crystal & space group & system & functional & atomic volume [Å³/atom] \\
\hline
ordered Si$_{0.5}$Sn$_{0.5}$ & P6$_3$/mmc & - & DFT-r2SCAN & 22.5 \\
Cs$_2$SnBr$_3$I$_3$ & R3m & (11-20) in-plane biaxial strain of -1% & DFT-PBEsol & 39.2 \\